Computed values

formula  space group  system  theory  remark  result
W  #223  A15, [110](001) shear, all other σij = 0  RPBE  the same calculation in r2SCAN missed its lab check; in r2SCAN an instability sets in before the peak  ideal shear strength (first maximum of the true stress) 21.3 GPa
Ni  #225  shear plane (110), shear direction [001], remaining stresses zero  DFT (PBEsol)  this method missed its lab check; in PBEsol an instability sets in before the peak  ideal shear strength (first maximum of the true stress) 31.0 GPa; ratio of ideal shear strength to shear modulus 0.206